Calculated properties

We ran r²SCAN+rVV10 with HSE06 band edges on Im-3m Ta(100) on I41/a CaMoO4(001) (remark: this method failed a lab check: a barrier's change between two metals on one substrate) and found that its Φ_Bn is 0.339 eV and its Φ_Bp is 4.48 eV.

When the Sb(011̄2)/1L WSe₂ contact is calculated with r²SCAN+rVV10, the unrelaxed W_sep is 0.342 J m-2, the out-of-plane spacing between the 2D layer and the electrode is 3.48 angstrom, the contact work function is 4.18 eV and the E_vac(with sheet) − E_vac(without sheet) is 0.0362 eV.

When P21/c Ca3WO6(001) on Fd-3m Si(110) is calculated with r²SCAN+rVV10 with HSE06 band edges, the valence band offset ΔE_v (positive if lower in Si) is -3.47 eV and the conduction band offset ΔE_c (positive if lower in Si) is 0.0362 eV.

When TaMoN(001) grown on hexagonal MoS₂(0001) is calculated with r²SCAN+rVV10 (remark: this method failed a lab check: work of separation), the work of separation is 0.895 J m-2.